Computed values

When the (110) face of CaZrIr2 (P4/mmm) (4.5 Å film) is calculated with HSE, the electron work function is 3.52 eV.
When the (010) surface of Pd5Te (C2/m) (7.9 Å film) is calculated with vdW-DF-cx, the electron work function is 4.43 eV.
When the (100) surface of TaNb2C3 (P4/nmm) (6.3 Å film) is calculated with r²SCAN, the electron work function is 3.99 eV.
We ran HSE on the (100) face of Zr2PdAl2 (P4/mbm) (12.9 Å film) and found that its electron work function is 3.40 eV.
When the (10-10) face of Ag5Se (P-62m) (8.7 Å film) is calculated with GGA-PBEsol (remark: doubtful), the electron work function is 4.38 eV.
When the (110) face of TaPd (P4/mmm) (9.8 Å film) is calculated with AM05, the electron work function is 3.89 eV.
We ran HSE on the (311) face of L12 VPt3 (4.7 Å film) (remark: doubtful) and found that its electron work function is 5.12 eV.
When the (110) face of Fr2NbBr6 (Fm-3m) (15.2 Å film) is calculated with GGA-PBEsol, the electron work function is 4.25 eV.